Simulation summary

Formula, Space group, Case, Functional, Remark, Result
PbSnBa2O6, No. 225, -, MACE-MPA-0 (machine-learned potential), -, K_0 120 GPa
ordered AlAs0.5P0.5, No. 115, "Ge replacing Al, 1 out of 16", mBJ, "doubtful: the moment doesn't fit the electron count, so bands are partly filled on this k-mesh", calculated largest energy gap near the Fermi level 1.645 eV; calculated gap between the highest occupied and lowest unoccupied levels 0.000 eV
InGa2Al2P5, Imm2, -, SevenNet-0+D3(BJ) (machine-learned potential), -, G_H 27.97 GPa; Young's modulus E in the Hill approximation 75.32 GPa; Poisson's ratio (Voigt–Reuss–Hill average) 0.346; H_V (empirical estimate) 4.224 GPa; longitudinal wave speed c_L in a polycrystal 5.721 km/s; isotropic aggregate V_S 2.773 km/s
ZrSiC2, No. 156, "(11-20) slab, 8.2 Å slab", DFT-PBE, "doubtful: the cells may differ in a second way, such as a distortion that only some of them made, so their differences needn't come from the stated change", ionization energy 3.5 eV